DFT results

| Formula | Symmetry | Theory | Result |
|---|---|---|---|
| Rh4Mg8Ca | I4/mmm | HSE06 hybrid DFT | VRH shear modulus G 33.50 GPa; isotropic Young's modulus in the Voigt–Reuss–Hill (VRH) scheme 87.72 GPa; elastic constant C11 149.5 GPa; elastic constant C12 40.32 GPa; elastic constant C13 36.01 GPa; elastic constant C33 166.1 GPa |
| TiK2RbCl6 | R-3 | DFT (PBEsol) | VRH shear modulus G 5.99 GPa; isotropic Young's modulus in the Voigt–Reuss–Hill (VRH) scheme 16.05 GPa; elastic constant C11 30.36 GPa; elastic constant C12 15.23 GPa; elastic constant C13 10.49 GPa; elastic constant C33 21.49 GPa |
| Hf3ZrTi4Pd4 | I4mm | PET-OMat-S (machine-learned potential) | VRH shear modulus G 49.67 GPa; isotropic Young's modulus in the Voigt–Reuss–Hill (VRH) scheme 132.3 GPa; max. Γ phonon freq. (computed cell) 259.1 cm⁻¹; alloy formation enthalpy from the P4/mmm parent compounds ZrTiPd and HfTiPd 0.527 meV per atom; Poisson's ratio (Voigt–Reuss–Hill average) 0.332; polycrystalline longitudinal elastic wave velocity v_l 4.533 km/s |
| LaBaS2F | P4/nmm | PET-MAD-S 1.6 (machine-learned potential) | VRH shear modulus G 20.47 GPa; isotropic Young's modulus in the Voigt–Reuss–Hill (VRH) scheme 54.16 GPa; elastic constant C11 94.86 GPa; elastic constant C12 36.37 GPa; elastic constant C13 34.13 GPa; elastic constant C33 67.01 GPa |
| Cu2PtAgIr8 | Imm2 | PET-OMat-S (machine-learned potential) | VRH shear modulus G 94.09 GPa; isotropic Young's modulus in the Voigt–Reuss–Hill (VRH) scheme 251.7 GPa; max. Γ phonon freq. (computed cell) 216.8 cm⁻¹; alloy formation enthalpy from the Amm2 parent compounds Ir4AgCu and Ir4PtCu -2.613 meV per atom; Poisson's ratio (Voigt–Reuss–Hill average) 0.338; polycrystalline longitudinal elastic wave velocity v_l 4.521 km/s |
| Ru6NbTi5 | Immm | PET-MAD-S 1.6 (machine-learned potential) | VRH shear modulus G 95.99 GPa; isotropic Young's modulus in the Voigt–Reuss–Hill (VRH) scheme 240.2 GPa; Poisson's ratio (Voigt–Reuss–Hill average) 0.251; polycrystalline longitudinal elastic wave velocity v_l 5.743 km/s; transverse acoustic velocity v_T in polycrystalline form 3.312 km/s; Debye temperature from elastic constants 445.5 K |
| CoSc2SiGe | C2/m | PET-OMat-S (machine-learned potential) | VRH shear modulus G 70.79 GPa; isotropic Young's modulus in the Voigt–Reuss–Hill (VRH) scheme 175.6 GPa; Poisson's ratio (Voigt–Reuss–Hill average) 0.240; polycrystalline longitudinal elastic wave velocity v_l 6.431 km/s; transverse acoustic velocity v_T in polycrystalline form 3.761 km/s; Debye temperature from elastic constants 487.1 K |
| AgAu7PtPd2 | Cm | PET-OMat-S (machine-learned potential) | VRH shear modulus G 27.83 GPa; isotropic Young's modulus in the Voigt–Reuss–Hill (VRH) scheme 78.47 GPa; max. Γ phonon freq. (computed cell) 155.9 cm⁻¹; alloy formation enthalpy from the C2/m parent compounds Pd2Au8Ag and Pd2Pt8Ag 9.375 meV per atom; Poisson's ratio (Voigt–Reuss–Hill average) 0.410; polycrystalline longitudinal elastic wave velocity v_l 3.301 km/s |
| Al2NP | R3m | MACE-MPA-0 (machine-learned potential) | VRH shear modulus G 53.12 GPa; isotropic Young's modulus in the Voigt–Reuss–Hill (VRH) scheme 137.8 GPa; elastic constant C11 174.6 GPa; elastic constant C12 76.65 GPa; elastic constant C13 67.10 GPa; elastic constant C33 262.1 GPa |
| Sn2AuNi2 | P3m1 | SevenNet-0 (machine-learned potential) | VRH shear modulus G 18.10 GPa; isotropic Young's modulus in the Voigt–Reuss–Hill (VRH) scheme 51.69 GPa; elastic constant C11 141.7 GPa; elastic constant C12 116.6 GPa; elastic constant C13 94.16 GPa; elastic constant C33 182.4 GPa |
| Ni4CuAg4 | C2/m | EAM (force field) | VRH shear modulus G 30.15 GPa; isotropic Young's modulus in the Voigt–Reuss–Hill (VRH) scheme 82.88 GPa; max. Γ phonon freq. (computed cell) 268.3 cm⁻¹; alloy formation enthalpy from the C2/m parent compounds Ag4Cu5 and Ag4Ni5 13.11 meV per atom; Poisson's ratio (Voigt–Reuss–Hill average) 0.374; polycrystalline longitudinal elastic wave velocity v_l 3.990 km/s |
| HfK2HF5 | Amm2 | r2SCAN meta-GGA | VRH shear modulus G 29.77 GPa; isotropic Young's modulus in the Voigt–Reuss–Hill (VRH) scheme 76.67 GPa; Poisson's ratio (Voigt–Reuss–Hill average) 0.288; polycrystalline longitudinal elastic wave velocity v_l 4.503 km/s; Debye temperature from elastic constants 345.3 K |